DFT results

| compound | symmetry | method | CBM effective mass [mₑ] |
|---|---|---|---|
| orthorhombic BiSbS₃ | Pnma | r2SCAN+rVV10 | 0.37 |
| KMn2VCl8 | C2/m | r2SCAN+U+rVV10 | 18.00 |
| tetragonal Ba₃PbBr₈ | I4/mmm | r2SCAN+rVV10 | 0.96 |
| orthorhombic Lu₃B₅O₁₂ | Pmna | r2SCAN meta-GGA | 1.10 |
| monoclinic iron(III) tantalate (FeTaO₄) | P2/c | r2SCAN+U | 17.00 |
| triclinic In₂GaTiBr₆ | P-1 | r2SCAN+U+rVV10 | 2.60 |
| rhombohedral rubidium hexafluorobismuthate (RbBiF₆) | R-3 | r2SCAN meta-GGA | 1.30 |
| Cs3KTl2H6 | P-3m1 | r2SCAN+rVV10 | 0.40 |